## FePd(11-20) surface (space group R-3m), 8.1 Å thin film
PBE results
specific surface energy: 1.64 J/m2